Si (001) (2×1 phase, H-capped elsewhere), band of the antisymmetric Ge-H stretch of GeH3 bonded to Ge (mixed with the antisymmetric Ge-H stretch of GeH3 bonded to Si; 2 modes per cell) at the reacting site after the step Ge2H6(g) → GeH3* + GeH3* (at neighbouring atoms of two dimers in one row (bare Si and bare Ge)), lateral cell size 2.4 nm² by rev-vdW-DF2 (remark: the product may have lower forms) => intensity-weighted average harmonic wavenumber 2061 cm^-1